Formula  Symmetry  Case  Functional  AMSET input static dielectric constant ε0  Effective polar optical phonon energy ħω_po [meV]
germanium monoxide (GeO)  P212121, #19  -  phonons at Γ and the response to a field (r2SCAN)  13.5  64
chalcopyrite zinc tin phosphide  I-42d, #122  -  phonons at Γ and the response to a field (r2SCAN+rVV10)  12.7  42
CdMgGe2P4  I-4, #82  temperature: 600, carriers: electrons, doping: 19  phonons at Γ and the response to a field (r2SCAN+rVV10)  11.7  44
Na3CuTe2  Pnma  temperature: 600, bands: hse06, carriers: electrons, doping: 19  phonons at Γ and the response to a field (r2SCAN+rVV10)  9.4  21
PtSnSe  P213  -  phonons at Γ and the response to a field (r2SCAN)  29.0  21
CuYBaS3  Cmcm, #63  -  phonons at Γ and the response to a field (r2SCAN)  14.1  30
AlS  R3m  -  phonons at Γ and the response to a field (r2SCAN)  6.8  55
AgGa3As2Se2  P-4m2  -  phonons at Γ and the response to a field (r2SCAN)  12.5  26